First-principles data

Q: What does r²SCAN+rVV10 give for a surface N atom (bonded to 3 H and Ga; donating 2 H bonds to N, donating an H bond to O; 0.1 Å below the adsorbate-free surface's top heavy atom) beside reacted acetic acid (split into C2H3O2 (with no bond to the surface) and H (on N)) on GaN(0001) with NH₃ adsorbed on a quarter of the first-layer Ga atoms and NH₂ on all the others (surface coverage 0.95 nm⁻²) (remark: the slab has an unscreened polarization field; other products may be lower)?
A: The smallest bond length d(N–H) is 1.02 Å, the distance from N to its farthest bonded H neighbor is 1.06 Å, the d(N–Ga) is 1.97 Å, the shortest H···N distance as hydrogen-bond donor is 1.90 Å and the hydrogen-bond distance from the donated H to the O acceptor is 1.61 Å.